Simulation summary

Calculations on AuSc<sub>2</sub>Mg (#123) with PBEsol yield a volumetric mass density of 6.345 g/cm³, a mean nearest-neighbor separation of 2.950 Å, a lattice parameter a of 3.469 Å, a lattice parameter c of 6.766 Å and an average of the 8 shortest interatomic distances from the Au site of 2.918 Å.